Computed values

At the rev-vdW-DF2 level, the reaction Mo(CH2CHCH2)Cp(CO)2* + O* → Mo(CH2CHCH)Cp(CO)2* + OH* on Mo(110) precovered with 4.6 O per nm² (1.75 nm² surface supercell) (remark: this method missed its lab check on clean surfaces' barriers) shows a transition-state energy relative to the separately adsorbed reactants of 1.56 eV. At the HSE level, Y incorporated on the Al sublattice paired with Cl incorporated on the O sublattice in α-alumina (charge +2, spin 1/2, about C1 symmetry, nucleus: O with 3 Al at 1.86 to 1.94 Å and 1 Y at 2.09 Å, 2.2 Å from the atom with the most spin) shows a ¹⁷O principal hyperfine coupling constant (smallest in magnitude) of -20.4 MHz, a ¹⁷O A-tensor eigenvalue of intermediate magnitude of -20.8 MHz, a largest-magnitude principal value of the ¹⁷O hyperfine tensor of -115 MHz and a core contribution to the ¹⁷O Fermi contact term of 25.8 MHz. At the HSE level, V_In near the Al2O3/In-terminated InP(001) interface (0.2 Å into the InP from interface 1, the upper cation-terminated (001) face of InP against Al2O3, at a site bonded to 3 O + 2 P, Fermi level at the VBM of InP, against tetragonal In) (remark: one site in one model; not converged with the cell's size; a hybrid's energy for a metal is a doubtful reference; not checked against measurements) shows a defect formation energy in charge state -3 of 6.56 eV. According to HISS, H-decorated O vacancy near the interface of amorphous Al2O3 on amorphous SiO2 (distance from interface 1 into the amorphous Al2O3: 2.1 Å) (remark: one site in one model; an unsure charge correction; a lower structure may be missing; not checked against measurements) has an energy released on binding a free H atom, with the Fermi level at mid-gap of amorphous Al2O3 of 1.96 eV. At the RPBE//r²SCAN+rVV10 level, the reaction Si-H* + ZrCp(NMe2)3 → Si-Zr(C5H5)(NMe2)2* + HNMe2 (ligand exchange on a hydrogen-ended surface) on dimerized Si0.5Ge0.5(100)-2×1 with one H adsorbed at each end of every dimer (surface cell area 1.22 nm²) (remark: not checked against measurements; a lower path may exist; one random arrangement of the alloy) shows an activation energy from the adsorbed state of 0.73 eV, an E_TS − E(separated reactants) of 1.23 eV, an activation energy of the reverse reaction starting from the adsorbed products of -0.02 eV and an overall reaction barrier, maximum energy rise from any state to a subsequent state, including product desorption of 1.25 eV. According to r²SCAN, an O atom (bonded to 3 In and 1 Zn; 3.55 Å from the defect) at interstitial H (charge -1; as H on metal; nearest metals In at 1.9 Å, In at 2.0 Å, Zn at 2.9 Å, In at 3.1 Å and In at 3.1 Å) in a-InZnO (In:Zn = 2:1) (remark: such values missed their lab check; a learned potential made the glass; usually not the lowest form at this charge) has a ¹⁷O QCC (C_Q) of -1.83 MHz and an asymmetry η_Q of the quadrupole coupling tensor of 0.47. According to r²SCAN+rVV10//rev-vdW-DF2, loss of one H atom from adsorbed COH to the surface, forming CO* and H*, on Al-terminated Ni2Al3(10-11) (remark: not checked against measurements) has a ΔE_rxn (species adsorbed separately) of -0.70 eV. According to HSE06+D3(BJ)//r²SCAN+rVV10, an adsorbed Al2 cluster on the basal plane of monolayer 1T-HfS2 (without surface reaction) (remark: the same calculation in r2SCAN+rVV10 missed its lab check; the program warned about an electronic state) has a heaped or upright minus flat-lying energy difference of 0.56 eV. According to HSEsol, Mg incorporated on the Al sublattice paired with F incorporated on the O sublattice in rhombohedral lanthanum aluminate (most stable configuration of each charge state) (remark: rough, as the host's stress is far from linear; the supercell may bias an open shell's anisotropy; not checked against measurements) has a lowest eigenvalue of the elastic dipole tensor in charge state +2, with the Fermi level at the VBM (positive for lattice expansion) of 4.9 eV, a P_2 (principal elastic dipole components ordered P_1 ≤ P_2 ≤ P_3, positive = expansive), q = +2, E_F = E_VBM of 10.8 eV and a largest eigenvalue of the defect force-dipole tensor at charge +2, with the Fermi level at the valence band edge (positive when the defect expands the lattice) of 17.8 eV. At the RPBE//rev-vdW-DF2 level, Zr(cyclo[C(CH3)CHCCHCH]) adsorbed on Al-terminated D023-ZrAl3(110) (remark: the same calculation in rev-vdW-DF2 missed its lab check) shows an E_form (ref. Zr(s), CH4(g), H2(g)) of 6.04 eV. According to PBE0-D3(BJ)/SMD//B3LYP-D4, aqueous-phase Si-N cleavage by HF + HCl in Si(NH2)2(OH)-N(SiH3)2 (SiN cluster model) (reactants plus 3 explicit H2O, preformed etchant complex conc. 1 M, associative mechanism) (remark: this method missed its lab check; the change with temperature is unreliable; probably overstates the barrier, as another protonated group would leave first; ωB97M-V's Si-N barriers are far below those from measured etch rates) has a log10 of the Eyring rate constant per bond (s⁻¹) at 80 °C and 1 M preassociated etchant of 4.7. At the r²SCAN on HSE06 geometries level, a substitutional S atom in silicon (charge +1, spin 1/2, about Td symmetry, nucleus: Si with 4 Si at 2.35 to 2.36 Å, 4.5 Å from the atom with the most spin, mean of 6 alike) shows a ∫(ρ↑ − ρ↓) dV over the atom's Voronoi cell of 0.000 electrons. At the rev-vdW-DF2//r²SCAN+rVV10 level, WF6 on α-quartz SiO2(10-10) hydroxylated with 7.6 vicinal ≡Si–OH per nm² (adsorbed as the whole molecule, 0.76 per square nanometre) (remark: the same calculation in r2SCAN+rVV10 missed its lab check) shows an adsorption energy (negative if bound) of -0.24 eV. According to r²SCAN on HSE06 geometries, Ir on Zn's site in wurtzite ZnO [P63mc] (charge +1, spin 1, about Cs symmetry, nucleus: Zn with 4 O at 1.95 to 1.96 Å, 3.4 Å from the atom with the most spin, mean of 2 alike) (remark: the isotropic part lacks core polarization) has an isotropic part of the zinc-67 hyperfine coupling of 6.40 MHz and an axial hyperfine parameter b(⁶⁷Zn) (where A∥ = a + 2b) of 0.72 MHz. At the r²SCAN ΔSCF level, Al on Si's site next to F on O's site in Si2N2O [Cmc21] (charge 0, atom: N with 2 Si at 1.69 Å and 1 Al at 1.79 Å, 1.8 Å from the defect) (remark: such values missed their lab check) shows a N 1s BE shift vs. pristine crystal of -0.73 eV, a N 1s initial-state CLS vs. defect-free bulk of -0.74 eV and a final-state relaxation contribution to the N 1s BE shift from the perfect-lattice value of 0.01 eV. According to binary-encounter-Bethe (BEB) theory on Hartree-Fock orbitals with an ωB97M-V threshold, gaseous AsCl2(NiPr2) (name: dichloro(diisopropylamino)arsine) (remark: not checked against measurements) has a total EI cross section (70 eV) of 26.9 Å², a total EI cross section (100 eV) of 26.1 Å², a total EI cross section (200 eV) of 20.5 Å², a total EI cross section (500 eV) of 11.9 Å² and a total EI cross section (1000 eV) of 7.21 Å².